Formula	System	Functional	Remark	Initial-state average ICOHP of the back bonds to Ir left unbroken, for surface Ir that gains 2 added N neighbors [eV]	Mean ICOHP of the intact Ir–Ir back bonds after modification, for surface Ir bonded to 2 added N [eV]
N-covered Ir(100) at a coverage of 10.2 N atoms/nm², starting from the clean surface	1.18 nm² cell	r²SCAN+rVV10	a rebuilt layer, which a real surface needn't reach; from a provisional projection	-1.62	-1.25